With HSE06, we obtain for the Ca(Hf)–Fᵢ complex in monoclinic hafnium dioxide (remark: Ca_Hf–F_i(-1) can rearrange into a lower defect; the host may rearrange around Ca_Hf–F_i(-1); Ca_Hf–F_i can rearrange into a lower defect) a net spin moment (charge -1) of 0 μB.